Relaxed structures from a DFT study of S on As's site in Al4Sb3As (P-43m)

They can include metastable forms and reference structures, such as a clean host or a free molecule. Learned potentials proposed many of the starting structures, and made any amorphous part.

A periodic cell (Al24As5SSb18, charge +1), relaxed in r2SCAN+rVV10 with forces of up to 0.12 eV/Å left:
48
Lattice="-6.0351 -6.0351 6.0351 -6.0351 6.0351 6.0351 -6.0351 0 -12.0703" pbc="T T T"
Al -7.484 1.461 -7.471
Sb -9.056 -3.027 -6.062
As -6.043 0.007 -6.023
Sb -9.063 3.042 -6.023
Al -10.609 -4.58 -4.59
Al -7.488 -1.456 -4.586
Al -10.616 1.441 -4.595
Al -4.584 1.452 -4.575
Sb -12.085 -3.029 -3.036
Sb -9.048 -0.001 -3.023
Sb -3.007 -0.019 -3.007
Sb -12.046 3.046 -3.045
Sb -6.037 3.017 -3.017
Al -10.607 -1.461 -1.461
Al -13.5 1.462 -1.471
Al -4.61 -1.435 -1.442
Al -7.484 1.45 -1.442
Al -10.627 4.603 -1.434
Sb -9.051 -3.032 -0.003
As -12.058 0.005 -0.03
As -6.046 0.005 0.02
Sb -9.052 3.027 -0.003
Al -13.491 -1.437 1.432
Al -1.447 -1.437 1.436
Al -10.62 1.451 1.435
Al -7.476 4.602 1.425
Al -7.492 -1.462 1.453
Al -4.6 1.463 1.459
Sb -6.023 -3.036 3.027
Sb -15.094 -0.02 2.998
Sb -9.054 0 3.009
Sb -3.004 0.021 3.006
Sb -12.067 3.018 3.011
Sb -6.058 3.043 3.03
Al -7.483 -4.594 4.588
Al -10.61 -1.456 4.577
Al -4.584 -1.444 4.578
Al -7.483 1.439 4.583
Al -13.518 1.451 4.57
Sb -9.043 -3.032 6.048
As -12.058 0.005 6.015
As -6.032 0.005 6.029
Sb -9.039 3.042 6.009
Al -7.483 -1.444 7.477
Al -10.616 1.461 7.46
Sb -9.061 0.019 9.05
Al -10.624 -1.433 10.624
S -12.067 0 12.061

A periodic cell (Al24As5SSb18, charge -1), relaxed in r2SCAN+rVV10 with forces of up to 0.11 eV/Å left:
48
Lattice="-6.0351 -6.0351 6.0351 -6.0351 6.0351 6.0351 -6.0351 0 -12.0703" pbc="T T T"
Al -6.949 -0.918 -10.515
Sb -9.041 -0.056 -9.04
Al -10.579 -1.526 -7.426
Al -7.649 1.524 -7.43
As -6.198 -0.046 -6.054
Sb -9.201 3.13 -5.97
Sb -9.325 -3.281 -5.851
Al -4.709 1.414 -4.674
Al -7.629 -1.578 -4.598
Al -13.472 -1.488 -4.619
Al -10.71 1.461 -4.537
Al -11.062 -5.028 -4.258
Sb -3.105 -0.035 -3.177
Sb -6.037 -3.012 -2.996
Sb -9.081 0.001 -3.032
Sb -12.151 3.037 -2.956
Sb -6.056 3.015 -3.035
Sb -12.121 -2.985 -2.9
Al -7.492 1.432 -1.472
Al -4.499 -1.502 -1.442
Al -10.64 -1.407 -1.407
Al -13.616 1.47 -1.369
Al -10.653 4.548 -1.39
As -6.023 -0.044 -0.075
Sb -9.077 -3.016 0.019
As -12.102 0.021 0.038
Sb -9.054 2.973 0.017
Al -7.481 -1.42 1.435
Al -4.548 1.337 1.382
Al -7.448 4.583 1.384
Al -13.57 -1.399 1.504
Al -10.634 1.432 1.49
Sb -5.962 -2.979 2.924
Sb -6.027 2.923 2.876
Sb -9.027 0.014 3.052
Sb -15.066 -0.004 3.174
Al -7.514 -4.595 4.279
Al -10.572 -1.501 4.579
Al -7.478 1.515 4.621
Al -13.466 1.456 4.654
Sb -8.968 -3.123 5.987
As -11.957 0.011 6.038
As -6.024 -0.006 6.011
Sb -8.806 3.236 6.165
Al -10.465 1.54 7.398
Sb -8.995 0.007 8.98
Al -10.645 -1.47 10.38
S -12.189 -0.082 11.371

A periodic cell (Al24As5SSb18, atomic moments summing to 0.3 μB), relaxed in r2SCAN+rVV10:
48
Lattice="-6.0351 -6.0351 6.0351 -6.0351 6.0351 6.0351 -6.0351 0 -12.0703" pbc="T T T"
Al -7.483 1.433 -7.481
Sb -9.078 -3.037 -6.061
As -6.04 -0.02 -6.036
Sb -9.046 3.013 -6.027
Al -10.668 -4.598 -4.63
Al -7.502 -1.469 -4.599
Al -10.623 1.439 -4.593
Al -4.591 1.436 -4.59
Sb -12.089 -3.043 -3.042
Sb -9.061 -0.019 -3.022
Sb -3.009 -0.003 -2.999
Sb -12.064 3.028 -3.033
Sb -6.044 3.007 -3.024
Al -10.634 -1.466 -1.462
Al -4.619 -1.443 -1.46
Al -13.526 1.45 -1.473
Al -7.485 1.43 -1.453
Al -10.62 4.592 -1.447
Sb -9.07 -3.026 -0.007
As -12.079 0 -0.027
As -6.045 -0.009 0.005
Sb -9.059 3.004 -0.006
Al -7.494 -1.47 1.443
Al -13.504 -1.437 1.44
Al -10.638 1.43 1.438
Al -4.606 1.447 1.449
Al -7.496 4.596 1.429
Sb -6.036 -3.042 3.018
Sb -15.124 -0.001 2.97
Sb -9.063 -0.019 3.005
Sb -3.009 -0.005 2.993
Sb -12.085 3.005 3.005
Sb -6.06 3.024 3.012
Al -7.493 -4.571 4.604
Al -10.631 -1.46 4.583
Al -4.597 -1.446 4.573
Al -13.549 1.444 4.568
Al -7.498 1.44 4.575
Al -4.594 4.543 4.594
Sb -9.063 -3.024 6.047
As -12.091 -0.006 6.011
As -6.042 0.014 6.025
Sb -9.067 3.022 6.013
S -6.057 6.004 6.029
Al -7.49 -1.447 7.476
Al -10.637 1.435 7.462
Al -7.485 4.562 7.462
Sb -9.084 -0.012 9.055

A periodic cell (Al24As5SSb18, charge -1), relaxed in r2SCAN+rVV10 with forces of up to 0.18 eV/Å left:
48
Lattice="-6.0351 -6.0351 6.0351 -6.0351 6.0351 6.0351 -6.0351 0 -12.0703" pbc="T T T"
Sb -9.039 0.014 -9.058
Al -7.495 1.47 -7.501
Al -10.69 -1.262 -7.412
Sb -9.011 -2.961 -6.163
Sb -9.074 3.081 -6.066
As -6.017 0.039 -6.035
As -12.151 0.107 -5.944
Al -10.593 -4.528 -4.739
Al -7.466 -1.441 -4.618
Al -4.535 1.445 -4.589
Al -10.649 1.526 -4.564
Al -13.546 -1.411 -4.547
Sb -12.05 -3.036 -3.074
Sb -12.094 3.119 -3.073
Sb -9.047 0.012 -3.05
Sb -2.95 0.015 -2.999
Sb -6.009 2.989 -3.031
Al -10.56 -1.499 -1.471
Al -7.484 1.449 -1.457
Al -10.651 4.626 -1.476
Al -4.577 -1.415 -1.434
Al -13.336 1.434 -1.427
Sb -8.979 -3.043 -0.012
As -11.989 -0.1 0.036
As -6.031 0.04 0.004
Sb -9.085 3.024 -0.036
Al -7.437 -1.443 1.449
Al -10.587 1.409 1.444
Al -7.497 4.565 1.412
Al -13.496 -1.472 1.456
Al -4.56 1.474 1.474
Al -2.712 -2.664 2.7
Sb -15.119 0.018 2.933
Sb -5.893 -2.978 2.978
Sb -8.993 0.016 3.028
Sb -12.037 3.024 2.993
Sb -6.013 3.09 3.039
Al -10.57 -1.49 4.544
Al -13.505 1.409 4.515
Al -7.339 -4.541 4.552
Al -7.49 1.536 4.631
S -5.891 -5.859 5.889
As -12.106 -0.097 5.934
Sb -8.982 -3.038 6.029
Sb -9.005 3.125 6.052
Al -10.646 1.431 7.288
Sb -9.036 0.137 9.028
Al -10.606 -1.294 10.604

A periodic cell (Al24As5SSb18, charge -1), relaxed in r2SCAN+rVV10 with forces of up to 0.32 eV/Å left:
48
Lattice="-6.0351 -6.0351 6.0351 -6.0351 6.0351 6.0351 -6.0351 0 -12.0703" pbc="T T T"
Al -7.48 1.367 -7.589
Sb -8.99 -2.964 -6.134
As -6.011 -0.007 -6.116
Sb -8.963 2.939 -6.065
Al -10.367 -4.583 -4.623
Al -7.481 -1.403 -4.645
Al -10.678 1.501 -4.614
Al -4.627 1.456 -4.636
Sb -12.222 3.225 -3.302
Sb -12.043 -3.091 -3.127
Sb -6.101 -3.031 -3.062
Sb -15.043 0.024 -3.058
Sb -9.083 0.02 -3.063
Sb -3.148 -0.008 -3.036
Sb -6.052 3.001 -3.013
Al -13.441 1.547 -1.599
Al -10.676 4.543 -1.577
Al -16.475 -1.472 -1.459
Al -10.627 -1.485 -1.518
Al -4.672 -1.484 -1.45
Al -7.507 1.404 -1.424
As -12.072 0.014 -0.096
Sb -9.1 3.019 -0.05
Sb -9.061 -3.011 -0.009
S -17.523 0.002 0.048
As -6.085 -0.033 0.084
Al -1.689 -0.982 0.949
Al -13.487 -1.452 1.404
Al -10.648 1.441 1.407
Al -7.586 4.602 1.465
Al -7.49 -1.557 1.574
Al -4.714 1.529 1.557
Sb -14.999 -0.03 3.049
Sb -9.093 0.002 3.015
Sb -3.141 -0.031 2.998
Sb -6.16 3.113 3.153
Sb -6.269 -3.265 3.286
Al -4.703 -1.514 4.549
Al -10.665 -1.435 4.604
Al -13.499 1.441 4.624
Al -7.598 1.457 4.666
Al -7.77 -5.085 5.063
As -6.069 0.001 6.022
Sb -9.162 -3.018 6.076
As -12.111 -0.018 6.092
Sb -9.206 2.994 6.107
Al -7.5 -1.474 7.442
Al -10.752 1.449 7.602

A periodic cell (Al48As11SSb36, atomic moments summing to 0.3 μB), relaxed in r2SCAN+rVV10:
96
Lattice="6.0351 12.0703 6.0351 6.0351 6.0351 -12.0703 -6.0351 12.0703 -6.0351" pbc="T T T"
Al 1.435 19.553 -16.663
Al 4.58 13.518 -13.523
Al 1.437 16.652 -13.514
S 6.032 6.047 -12.059
Sb 3.031 9.036 -12.058
As 6.032 12.076 -12.07
Sb 3.016 15.085 -12.069
As -0.005 18.103 -12.067
As 6.029 18.101 -12.074
Sb 3.014 21.118 -12.072
As 6.034 24.135 -12.068
Al 4.577 10.642 -10.621
Al 1.438 13.517 -10.631
Al 7.481 13.523 -10.622
Al -1.455 16.656 -10.624
Al 4.581 16.662 -10.623
Al 1.443 19.554 -10.62
Al 7.48 19.555 -10.623
Al 4.584 22.69 -10.619
Al 7.486 25.576 -10.616
Sb 3.023 6.038 -9.062
Sb 6.013 9.036 -9.073
Sb 9.045 12.058 -9.059
Sb -0.003 15.082 -9.056
Sb 6.03 15.087 -9.053
Sb 3.013 18.102 -9.05
Sb 3.016 24.145 -9.054
Sb 6.031 27.164 -9.068
Sb -3.028 12.071 -9.043
Sb 3.01 12.082 -9.048
Sb 9.058 18.087 -9.042
Sb 6.039 21.119 -9.047
Sb 9.055 24.122 -9.045
Al 4.578 7.478 -7.481
Al 1.443 10.62 -7.488
Al 7.477 10.61 -7.498
Al -1.447 13.513 -7.49
Al 4.588 13.518 -7.479
Al 1.441 16.655 -7.487
Al 7.474 16.654 -7.476
Al 4.58 19.556 -7.482
Al 10.615 19.557 -7.484
Al 1.45 22.691 -7.483
Al 7.489 22.691 -7.479
Al 4.592 25.586 -7.487
Sb -3.043 15.068 -6.053
Sb 3.012 9.048 -6.036
As 0.001 12.068 -6.036
As 6.037 12.059 -6.041
Sb 3.018 15.087 -6.037
Sb 9.069 15.096 -6.035
As -0.008 18.093 -6.033
As 6.028 18.106 -6.032
Sb 3.014 21.121 -6.022
As 6.03 24.13 -6.033
Sb 3.022 27.149 -6.042
Al 1.439 7.481 -4.595
Al -1.443 10.616 -4.594
Al 4.582 10.621 -4.591
Al 1.449 13.52 -4.59
Al 7.484 13.52 -4.596
Al -1.464 16.644 -4.592
Al 4.584 16.657 -4.582
Al 10.619 16.678 -4.585
Al 1.437 19.553 -4.586
Al 7.472 19.553 -4.579
Al 4.578 22.698 -4.575
Sb 0.009 3 -2.998
Sb 3.018 6.046 -3.02
Sb 0.002 9.049 -3.014
Sb 6.031 9.052 -3.015
Sb -3.034 12.047 -3.033
Sb 3.018 12.068 -3.018
Sb -0.004 15.083 -3.019
Sb 6.046 15.086 -3.02
Sb 3.014 18.111 -3.015
Sb -0.001 21.126 -3
Sb 6.019 21.115 -3.006
Al 1.446 4.605 -1.454
Al 1.447 10.626 -1.45
Al -1.459 13.518 -1.457
Al 4.588 13.522 -1.453
Al 7.495 16.659 -1.456
Al -1.454 19.54 -1.452
Al 1.455 22.702 -1.454
Al 4.589 7.484 -1.444
Al 1.448 16.656 -1.449
Al 4.585 19.544 -1.435
Sb 3.018 9.054 0.001
As 6.036 12.07 -0.004
Sb 3.02 15.084 0.006
As 6.039 18.087 0.001
Sb 3.004 21.125 0
Al 4.595 10.621 1.446
Al 7.486 13.514 1.445
Al 4.588 16.654 1.46

A periodic cell (Al48As11SSb36, charge +1), relaxed in r2SCAN+rVV10:
96
Lattice="6.0351 12.0703 6.0351 6.0351 6.0351 -12.0703 -6.0351 12.0703 -6.0351" pbc="T T T"
Sb 0.021 15.101 -15.099
Al 1.448 16.66 -13.5
Sb 3.03 9.042 -12.051
As -0.001 12.07 -12.068
Sb -3.013 15.093 -12.071
Sb 3.019 15.089 -12.065
As 0 18.106 -12.062
Sb 3.016 21.119 -12.068
Al 4.589 10.639 -10.623
Al 1.447 13.52 -10.62
Al -1.447 16.658 -10.616
Al 4.588 16.663 -10.62
Al 1.448 19.554 -10.615
Al 4.585 22.69 -10.622
Sb 3.031 6.053 -9.065
Sb 6.018 9.042 -9.064
Sb 3.018 12.075 -9.051
Sb 0.004 15.093 -9.051
Sb 6.033 15.089 -9.054
Sb 3.014 18.103 -9.051
Sb 6.031 21.122 -9.051
Sb 3.018 24.141 -9.054
Sb -0.001 9.058 -9.047
Sb -3.03 12.088 -9.039
Al 4.589 7.482 -7.467
Al 1.454 10.623 -7.483
Al 7.493 10.614 -7.489
Al -1.431 13.518 -7.483
Al 4.59 13.521 -7.481
Al 1.446 16.664 -7.474
Al 7.466 16.662 -7.482
Al 4.579 19.553 -7.484
Al 1.446 22.691 -7.488
Al 7.485 22.684 -7.486
Al 4.584 25.593 -7.492
Sb -3.028 15.077 -6.053
Sb 9.066 15.102 -6.056
As 0.002 6.035 -6.037
Sb -3.029 9.067 -6.015
Sb 3.02 9.057 -6.032
As 0.008 12.07 -6.035
As 6.048 12.071 -6.045
Sb 3.016 15.089 -6.038
As -0.009 18.107 -6.022
As 6.027 18.108 -6.033
Sb 3.012 21.125 -6.034
Al 1.451 7.485 -4.588
Al -1.429 10.625 -4.588
Al 4.596 10.629 -4.59
Al -4.576 13.527 -4.576
Al 1.455 13.519 -4.587
Al 7.493 13.525 -4.587
Al -1.454 16.649 -4.578
Al 4.582 16.656 -4.589
Al 10.618 16.651 -4.583
Al 1.448 19.56 -4.577
Al 7.467 19.553 -4.587
Al 4.576 22.688 -4.582
Sb 0.02 3.008 -3.006
Sb -3.012 6.033 -3.012
Sb 3.02 6.04 -3.018
Sb 0.006 9.054 -3.017
Sb 6.033 9.054 -3.019
Sb -3.026 12.052 -3.026
Sb 3.02 12.068 -3.021
Sb 0.002 15.084 -3.02
Sb 6.036 15.089 -3.023
Sb 3.015 18.105 -3.017
Sb -0.02 21.137 -3.004
Al -1.451 13.525 -1.451
Al 4.587 13.518 -1.456
Al 7.488 16.653 -1.458
Al 4.577 19.558 -1.451
Al 1.45 22.689 -1.45
Al 1.448 4.604 -1.446
Al -1.447 7.49 -1.447
Al 4.589 7.486 -1.445
Al 1.451 10.628 -1.448
Al 1.448 16.654 -1.449
Al -1.447 19.537 -1.447
S 0 -0.001 0
As 0.001 6.042 0
Sb 3.017 9.054 -0.003
As 0.001 12.073 0.001
As 6.037 12.072 -0.008
Sb 3.02 15.086 -0.004
As 0 18.097 0.001
Al 1.448 7.49 1.448
Al 4.589 10.626 1.431
Al 7.483 13.517 1.432
Al 1.448 19.536 1.448
Al 1.453 13.527 1.452
Al 4.585 16.649 1.45
Sb 3.013 6.034 3.013
Sb 3.028 12.055 3.027
Al 4.581 13.524 4.58

A periodic cell (Al24As5SSb18, charge +1), relaxed in HSE06 with forces of up to 0.11 eV/Å left:
48
Lattice="-6.0351 -6.0351 6.0351 -6.0351 6.0351 6.0351 -6.0351 0 -12.0703" pbc="T T T"
Al -7.487 1.464 -7.474
Sb -9.056 -3.027 -6.062
As -6.043 0.007 -6.024
Sb -9.063 3.043 -6.023
Al -10.606 -4.577 -4.586
Al -7.491 -1.459 -4.583
Al -10.613 1.443 -4.591
Al -4.58 1.455 -4.572
Sb -12.085 -3.029 -3.036
Sb -9.048 -0.001 -3.023
Sb -3.007 -0.018 -3.007
Sb -12.046 3.046 -3.045
Sb -6.037 3.017 -3.017
Al -10.604 -1.465 -1.464
Al -13.503 1.465 -1.475
Al -4.607 -1.438 -1.446
Al -7.488 1.452 -1.446
Al -10.624 4.6 -1.437
Sb -9.051 -3.031 -0.003
As -12.058 0.005 -0.03
As -6.046 0.005 0.02
Sb -9.052 3.027 -0.003
Al -13.494 -1.44 1.436
Al -1.45 -1.44 1.44
Al -10.617 1.454 1.439
Al -7.479 4.599 1.429
Al -7.496 -1.465 1.457
Al -4.597 1.466 1.463
Sb -6.023 -3.036 3.027
Sb -15.094 -0.02 2.998
Sb -9.054 0.001 3.009
Sb -3.004 0.022 3.006
Sb -12.067 3.018 3.011
Sb -6.057 3.043 3.03
Al -7.486 -4.591 4.584
Al -10.607 -1.459 4.573
Al -4.58 -1.447 4.574
Al -7.486 1.442 4.579
Al -13.522 1.454 4.567
Sb -9.043 -3.032 6.048
As -12.058 0.005 6.015
As -6.032 0.005 6.029
Sb -9.039 3.043 6.009
Al -7.487 -1.447 7.48
Al -10.612 1.464 7.464
Sb -9.061 0.019 9.05
Al -10.621 -1.436 10.62
S -12.068 0 12.061

A periodic cell (Al24As5SSb18, charge -1), relaxed in HSE06 with forces of up to 0.12 eV/Å left:
48
Lattice="-6.0351 -6.0351 6.0351 -6.0351 6.0351 6.0351 -6.0351 0 -12.0703" pbc="T T T"
Al -6.944 -0.908 -10.482
Sb -9.049 -0.038 -9.03
Al -10.577 -1.542 -7.427
Al -7.629 1.525 -7.435
As -6.176 -0.044 -6.058
Sb -9.203 3.121 -5.991
Sb -9.32 -3.268 -5.822
Al -4.696 1.415 -4.658
Al -7.618 -1.571 -4.603
Al -13.477 -1.487 -4.624
Al -10.701 1.466 -4.538
Al -11.054 -5.016 -4.255
Sb -3.101 -0.051 -3.163
Sb -6.043 -3.013 -3.002
Sb -9.089 -0.014 -3.032
Sb -12.15 3.025 -2.961
Sb -6.05 3.021 -3.033
Sb -12.115 -2.98 -2.913
Al -7.499 1.436 -1.482
Al -4.507 -1.515 -1.44
Al -10.649 -1.411 -1.402
Al -13.629 1.482 -1.364
Al -10.647 4.541 -1.407
As -6.024 -0.033 -0.08
Sb -9.082 -3.022 0.014
As -12.11 0.029 0.043
Sb -9.053 2.978 0.016
Al -7.484 -1.425 1.418
Al -4.553 1.352 1.39
Al -7.443 4.576 1.394
Al -13.577 -1.414 1.494
Al -10.63 1.438 1.493
Sb -5.97 -2.982 2.913
Sb -6.041 2.914 2.902
Sb -9.028 0.003 3.046
Sb -15.061 0 3.161
Al -7.513 -4.603 4.281
Al -10.571 -1.499 4.588
Al -13.47 1.457 4.648
Al -7.496 1.503 4.631
Sb -8.967 -3.126 5.982
As -11.964 0.016 6.045
As -6.016 -0.01 6.01
Sb -8.796 3.253 6.15
Al -10.457 1.555 7.384
Sb -8.996 0.017 8.974
Al -10.645 -1.474 10.375
S -12.197 -0.099 11.385

A periodic cell (Al24As5SSb18, net moment 1 μB), relaxed in HSE06:
48
Lattice="-6.0351 -6.0351 6.0351 -6.0351 6.0351 6.0351 -6.0351 0 -12.0703" pbc="T T T"
Al -7.473 1.45 -7.488
Al -10.621 4.563 -7.481
Sb -9.056 -3.02 -6.065
As -6.02 -0.004 -6.041
Sb -9.037 3.03 -6.038
Al -10.635 -4.569 -4.621
Al -7.481 -1.459 -4.601
Al -10.601 1.452 -4.595
Al -4.565 1.451 -4.586
Sb -12.075 -3.026 -3.043
Sb -9.041 -0.009 -3.029
Sb -2.987 0.007 -3
Sb -12.045 3.038 -3.039
Al -10.611 -1.457 -1.468
Al -4.595 -1.436 -1.465
Al -7.472 1.443 -1.46
Al -13.515 1.466 -1.481
Al -10.598 4.598 -1.455
Sb -9.049 -3.017 -0.012
As -12.061 0.011 -0.033
As -6.026 0.003 0.002
Sb -9.042 3.017 -0.009
Al -7.479 -1.463 1.443
Al -13.488 -1.434 1.433
Al -10.618 1.445 1.435
Al -7.479 4.605 1.427
Al -4.58 1.462 1.45
Sb -12.062 -3.017 3.006
Sb -6.017 -3.033 3.016
Sb -15.102 0.005 2.965
Sb -9.045 -0.006 2.998
Sb -2.985 0.005 2.983
Sb -12.065 3.017 3.003
Sb -6.041 3.036 3.008
Al -7.464 -4.57 4.602
Al -10.606 -1.454 4.571
Al -4.573 -1.438 4.562
Al -13.532 1.455 4.558
Al -7.483 1.453 4.565
Sb -9.04 -3.017 6.038
As -12.07 0.003 6.005
As -6.025 0.024 6.02
Sb -9.046 3.033 6.008
S -6.03 6.025 6.024
Al -7.478 -1.437 7.474
Al -10.614 1.449 7.461
Al -7.463 4.569 7.453
Sb -9.068 0 9.053

A periodic cell (Al24As5SSb18, charge +1), relaxed in DD-RSH-CAM:
48
Lattice="-6.0351 -6.0351 6.0351 -6.0351 6.0351 6.0351 -6.0351 0 -12.0703" pbc="T T T"
Al -7.486 1.463 -7.474
Sb -9.056 -3.027 -6.062
As -6.043 0.007 -6.024
Sb -9.063 3.043 -6.023
Al -10.606 -4.578 -4.587
Al -7.491 -1.459 -4.583
Al -10.614 1.442 -4.592
Al -4.581 1.454 -4.573
Sb -12.085 -3.029 -3.036
Sb -9.048 -0.001 -3.023
Sb -3.007 -0.018 -3.007
Sb -12.046 3.046 -3.045
Sb -6.037 3.017 -3.017
Al -10.605 -1.464 -1.463
Al -13.503 1.464 -1.474
Al -4.607 -1.437 -1.445
Al -7.487 1.452 -1.445
Al -10.624 4.6 -1.436
Sb -9.051 -3.031 -0.003
As -12.058 0.005 -0.03
As -6.046 0.005 0.02
Sb -9.052 3.027 -0.003
Al -13.494 -1.44 1.435
Al -1.449 -1.439 1.439
Al -10.618 1.453 1.438
Al -7.478 4.6 1.428
Al -7.495 -1.465 1.456
Al -4.597 1.465 1.462
Sb -6.023 -3.036 3.027
Sb -15.094 -0.02 2.998
Sb -9.054 0.001 3.009
Sb -3.004 0.022 3.006
Sb -12.067 3.018 3.011
Sb -6.057 3.044 3.03
Al -7.486 -4.592 4.585
Al -10.608 -1.458 4.574
Al -4.581 -1.446 4.575
Al -7.485 1.441 4.58
Al -13.521 1.453 4.568
Sb -9.043 -3.032 6.048
As -12.058 0.005 6.015
As -6.032 0.005 6.029
Sb -9.039 3.043 6.009
Al -7.486 -1.446 7.48
Al -10.613 1.463 7.463
Sb -9.061 0.019 9.05
Al -10.622 -1.435 10.621
S -12.068 0 12.061

A periodic cell (Al24As5SSb18, charge -1), relaxed in DD-RSH-CAM with forces of up to 0.10 eV/Å left:
48
Lattice="-6.0351 -6.0351 6.0351 -6.0351 6.0351 6.0351 -6.0351 0 -12.0703" pbc="T T T"
Al -6.945 -0.909 -10.488
Sb -9.048 -0.042 -9.031
Al -10.576 -1.542 -7.424
Al -7.632 1.525 -7.435
As -6.178 -0.044 -6.059
Sb -9.206 3.124 -5.99
Sb -9.324 -3.271 -5.818
Al -4.699 1.413 -4.659
Al -7.618 -1.572 -4.606
Al -13.476 -1.487 -4.626
Al -10.703 1.466 -4.539
Al -11.055 -5.017 -4.262
Sb -3.102 -0.051 -3.162
Sb -6.043 -3.012 -3.003
Sb -9.089 -0.014 -3.034
Sb -12.155 3.026 -2.963
Sb -6.05 3.022 -3.033
Sb -12.114 -2.982 -2.915
Al -7.498 1.436 -1.482
Al -4.506 -1.516 -1.438
Al -10.649 -1.411 -1.402
Al -13.629 1.483 -1.362
Al -10.649 4.541 -1.407
As -6.024 -0.034 -0.081
Sb -9.083 -3.023 0.014
As -12.11 0.029 0.042
Sb -9.053 2.979 0.016
Al -7.483 -1.425 1.418
Al -4.553 1.35 1.39
Al -7.442 4.577 1.394
Al -13.577 -1.412 1.493
Al -10.631 1.438 1.493
Sb -5.967 -2.981 2.913
Sb -6.041 2.913 2.903
Sb -9.028 0.003 3.047
Sb -15.063 0.003 3.159
Al -7.508 -4.606 4.282
Al -10.57 -1.501 4.59
Al -13.468 1.457 4.649
Al -7.496 1.504 4.634
Sb -8.964 -3.13 5.982
As -11.962 0.016 6.045
As -6.016 -0.01 6.009
Sb -8.793 3.257 6.156
Al -10.456 1.554 7.383
Sb -8.995 0.018 8.975
Al -10.649 -1.47 10.376
S -12.195 -0.097 11.389

A periodic cell (Al24As5SSb18, net moment 1 μB), relaxed in DD-RSH-CAM:
48
Lattice="-6.0351 -6.0351 6.0351 -6.0351 6.0351 6.0351 -6.0351 0 -12.0703" pbc="T T T"
Al -7.472 1.449 -7.488
Al -10.622 4.563 -7.48
Sb -9.056 -3.02 -6.065
As -6.021 -0.004 -6.041
Sb -9.037 3.03 -6.038
Al -10.635 -4.57 -4.622
Al -7.48 -1.459 -4.602
Al -4.565 1.45 -4.587
Al -10.602 1.452 -4.595
Sb -12.075 -3.026 -3.043
Sb -9.041 -0.009 -3.029
Sb -2.987 0.007 -3
Sb -12.045 3.038 -3.039
Al -10.612 -1.456 -1.468
Al -4.595 -1.435 -1.464
Al -7.471 1.442 -1.459
Al -13.514 1.465 -1.481
Al -10.599 4.599 -1.454
Sb -9.049 -3.017 -0.012
As -12.061 0.011 -0.033
As -6.026 0.003 0.002
Sb -9.042 3.017 -0.009
Al -7.478 -1.463 1.442
Al -13.488 -1.433 1.432
Al -10.619 1.444 1.434
Al -4.581 1.461 1.449
Al -7.478 4.606 1.427
Sb -12.062 -3.017 3.006
Sb -6.017 -3.033 3.016
Sb -15.102 0.005 2.965
Sb -9.045 -0.006 2.998
Sb -2.985 0.004 2.983
Sb -12.065 3.017 3.003
Sb -6.041 3.036 3.008
Al -7.463 -4.571 4.603
Al -10.606 -1.453 4.572
Al -4.574 -1.437 4.563
Al -13.532 1.454 4.559
Al -7.483 1.452 4.566
Sb -9.04 -3.018 6.038
As -12.07 0.003 6.005
As -6.025 0.024 6.02
Sb -9.046 3.032 6.008
S -6.03 6.025 6.024
Al -7.478 -1.437 7.473
Al -10.615 1.449 7.46
Al -7.462 4.57 7.452
Sb -9.068 0 9.052
